Calculated properties

DFT (PBEsol) predicts that Nb3VAs4Te4 (C2) (at 6 GPa) has a computed band gap of 0.00 eV.

PBEsol+D3(BJ) gives 2H-AgGaO2 (No. 194) a computed band gap of 0.68 eV. Experimentally, AgGaO2 (α, R-3m) has a band gap of 2.4 eV.

TM gives GdSc2ZnN (P4/mmm) (at 10 GPa) a computed band gap of 0.00 eV.

MS-B86bl predicts that MnGe2 (No. 139) has a computed band gap of 0.00 eV.

DFT-LDA predicts that MnN2Se2 (No. 12) (up-up-down magnetic order) has a computed band gap of 0.00 eV.

LDA+SOC gives VCo4Al3 (No. 123) a computed band gap of 0.00 eV.

DFT-LDA gives V3GaN (No. 63) a computed band gap of 0.00 eV.

HSE06 hybrid DFT predicts that KAlTe2 (No. 15) has a computed band gap of 3.00 eV.

HSE06 hybrid DFT predicts that Fe3RhPt2 (P3m1) (on the lattice of Ru3RhPt2) has a computed band gap of 0.00 eV.

ωB97X predicts that SO2Cl2 (No. 43) (at p = 2 GPa) has a computed band gap of 11.16 eV.

optB88-vdW predicts that Cu3IrCd8 (Pm-3m) has a computed band gap of 0.00 eV.

r2SCAN meta-GGA predicts that ordered Cs2HgAs0.5Sb0.5 (No. 38) (lattice parameters set to Cs4Au2AsSb values) has a computed band gap of 0.00 eV.

HLE16 predicts that ordered CsCd0.5Zn0.5F3 (No. 225) has a computed band gap of 6.22 eV.

MS1 gives Gd2Si2O7 (C2/m) a computed band gap of 4.52 eV.

HISS gives Ru4Rh2NiAl7 (C2/m) (at 3 GPa) a computed band gap of 0.00 eV.

HSE06 hybrid DFT predicts that AgInSeTe (No. 160) (biaxially strained by -1.2% in the (0001) plane) has a computed band gap of 0.00 eV.